Task: estimate the r2SCAN+rVV10 result for defect chalcopyrite zinc gallium sulfide.
Answer: calculated E$_{g}$ 2.90 eV

Task: estimate the PBEsol result for ScGa2Al2N5 [R3m] (at 10 GPa).
Answer: mean atomic volume 11.0 Å³ per atom

Task: estimate the PBEsol result for In$_{2}$GeSiO$_{7}$ [#8].
Answer: conduction-band effective mass 0.29 m_e

Q: What does rev-vdW-DF2 give for WTaSe$_{3}$Te [#156]?
A: The calculated E$_{g}$ is 0.00 eV.